Simulation summary

crystal, space group, system, theory, remark, result
tetragonal N5 Ti2 V1 Zr2, "I4mm, No. 107", "(110) facet, 6.5 Å film", HSE, -, density of electronic states g(E) within roughly 0.2 eV on either side of the Fermi level 0.273 states/eV per atom
tetragonal In1 Nb1 Zr2, "P4/mmm, No. 123", -, r²SCAN, -, density of electronic states g(E) within roughly 0.2 eV on either side of the Fermi level 0.960 states/eV per atom; average electron speed at the Fermi level 3.600 10⁵ m/s
hcp Sn, -, "(11-20) facet, 6.7 Å film", HSE, doubtful, density of electronic states g(E) within roughly 0.2 eV on either side of the Fermi level 0.299 states/eV per atom
triclinic Mo13 W2, "P-1, No. 2", "(110) facet, 8.4 Å film", vdW-DF3-opt2, doubtful: a label or description may not fit the structure that was computed, density of electronic states g(E) within roughly 0.2 eV on either side of the Fermi level 0.877 states/eV per atom
cubic Mo, "Pm-3n, No. 223", "(001) facet, 5.6 Å film", HSE, -, density of electronic states g(E) within roughly 0.2 eV on either side of the Fermi level 1.073 states/eV per atom
Y5PdTe4, -, "(110) film, about 13 Å thick (on the ordered crystal's own axes), with Se for the outermost Te", HSE, -, density of electronic states g(E) within roughly 0.2 eV on either side of the Fermi level 0.618 states/eV per atom
tetragonal Mo1 Nb1, "P4/nmm, No. 129", "(100) facet, 4.5 Å film", HSEsol, -, density of electronic states g(E) within roughly 0.2 eV on either side of the Fermi level 0.852 states/eV per atom
orthorhombic Cu2 In1 Pd3, "Cmmm, No. 65", "(010) facet, 6.2 Å film", HSE, -, density of electronic states g(E) within roughly 0.2 eV on either side of the Fermi level 0.211 states/eV per atom
hexagonal As2 In2 Mg1, "P63/mmc, No. 194", -, HSE12s, -, density of electronic states g(E) within roughly 0.2 eV on either side of the Fermi level 0.046 states/eV per atom
tetragonal Mn3 Ta1 V2, "P4/mmm, No. 123", "(110) facet, 8.2 Å film", r²SCAN, doubtful, density of electronic states g(E) within roughly 0.2 eV on either side of the Fermi level 0.645 states/eV per atom; degree of spin polarisation around EF -22.18 %; maximum site-projected spin moment 3.252 μ_B
rhombohedral ordered InP0.8As0.2, "R-3m, No. 166", "(11-20) facet, 7.7 Å film", DFT-LDA, doubtful, density of electronic states g(E) within roughly 0.2 eV on either side of the Fermi level 0.390 states/eV per atom
RhNiCuZn, F-43m, "(110) surface, 6.1 Å film", HSE, -, density of electronic states g(E) within roughly 0.2 eV on either side of the Fermi level 0.287 states/eV per atom; degree of spin polarisation around EF -9.65 %; maximum site-projected spin moment 0.986 μ_B